Q: What does PBEsol give for tetragonal SrCrO2 (P4/mmm) (biaxially strained by +1% in the (100) plane)?
A: The maximum spin magnetic moment on a single atom is 2.824 Bohr magnetons, the strain energy E_s is 1.852 meV atom⁻¹ and the average in-plane stress (tensile positive) is 2.477 GPa.

Q: What does rMS-RPBEl give for rhombohedral BaOsF6 (R-3m)?
A: The maximum spin magnetic moment on a single atom is 1.617 Bohr magnetons.

Q: What does LDA give for monoclinic MgCrF5 (C2/c) (90° spiral spin structure)?
A: The maximum spin magnetic moment on a single atom is 2.662 Bohr magnetons and the total energy with respect to the solution started from parallel spins is 1.926 meV per Cr atom.

Q: What does HSE06 give for triclinic CuS2O7 (P-1) (at 9 GPa)?
A: The maximum spin magnetic moment on a single atom is 0.816 Bohr magnetons.

Q: What does BLYP give for orthorhombic UWB4 (Cmmm) (under biaxial strain of +3% in the (001) plane, other dimensions fixed) (remark: doubtful)?
A: The maximum spin magnetic moment on a single atom is 1.107 Bohr magnetons.

Task: estimate the r2SCAN+rVV10 result for rhombohedral MnZr3O8 (R-3m).
Answer: maximum spin magnetic moment on a single atom 2.985 Bohr magnetons and median of the optical transition energies 6.532 eV

Q: What does HSE06 give for monoclinic HfVO4 (C2/m) (under biaxial strain of +2.4% in the (001) plane, other dimensions fixed)?
A: The maximum spin magnetic moment on a single atom is 1.026 Bohr magnetons, the strain energy E_s is 15.91 meV atom⁻¹ and the average in-plane stress (tensile positive) is 8.113 GPa.

Q: What does HSE06 give for double perovskite Sr2CrTaO6 (antiferromagnetic order between adjacent (111) planes)?
A: The maximum spin magnetic moment on a single atom is 2.801 Bohr magnetons.